CsNi2S2 (space group I4/mmm, No. 139)
functional: GGA-PBE
atomic volume: 20.9 Å³/atom

575 °C-annealed BAs with a BP content of 10% and beryllium doping of 10^18.75 cm⁻³ (growth conditions: 900 °C, anion share 0.25, 10^−3 bar hydrogen)
functional: HSE (25% exact exchange, 33% in cubic BN) defect energies in mass action
remark: in holes, at the solubility limit
log10 doping limit (cm⁻³): 19.00

H|Ge1Si1|Br at −1.5% strain with 17×10¹² holes per cm²
functional: Quantum ESPRESSO (PBE, charged gate)
band gap change due to the Stark effect: 36 meV
t_CET: 1.67 nm

LaZrSn (space group P4/nmm)
functional: GGA-PBE
site magnetic moment (max.): 0.14 μB
spontaneous magnetization: 0.06 T
unsigned degree of spin polarisation at EF: 2 %
energetic preference for ferromagnetism over the lowest-lying alternative ordering: 10 meV per magnetic atom

NaBaBN2 (space group Cmcm, No. 63)
functional: GGA-PBE
magnetization M: 0.00 μB/atom

Li2CaO2 (space group P-3m1, No. 164)
functional: r²SCAN
formation energy: -2.46 eV atom⁻¹

silicon-doped AlGaN alloy (81% Al, doping level 10^18 cm^-3, growth conditions T = 1050 °C and Δμ(N) = −0.3 eV)
functional: our DFT code (r2SCAN, Freysoldt)
remark: the most electrons that any dose of the donor gives
log10 doping limit (cm⁻³): 16.80

AlIn3P4 (1.15 µm, 1e15 cm⁻³ doping)
functional: diode avalanche simulation with ionisation coefficients from HSE06-matched PBE bands and PBE phonons
electrical breakdown voltage: 69.7 V

HfN-gated AlN/GaN under −1% strain with a 12 ML barrier and In incorporated in channel monolayer 4
functional: our DFT code (LDA)
remark: planes in order from the GaN
sheet carrier concentration: 44.7 10¹²/cm²
avg. barrier height: 1.36 eV
minimum nitride-plane buckling: 0.55 Å
depth of the two-dimensional electron gas: 7.34 Å
intersubband energy separation ΔE: 1.03 eV

BeInF3 (space group Pbca, No. 61)
functional: r2SCAN+rVV10
density: 4.09 g/cm3
cohesive energy per atom: 4.67 eV atom⁻¹

Zr2Br6Cl(001) surface (space group C2/m, No. 12), against: TiO2
functional: HSE06, with the vacuum from r2SCAN+rVV10
IP_HSE06: 5.47 eV
E_vac − EC (HSE06): 4.27 eV

LaMgAlS4 (space group I222, No. 23)
functional: r²SCAN
formation energy: -1.76 eV atom⁻¹